formula & space group & case & theory & calculated lowest direct band-gap energy E_dir [eV] \\
\hline
Pb2SnTiO6 & Fm-3m & at 3 GPa & hybrid DFT (HSE06) & 4.288 \\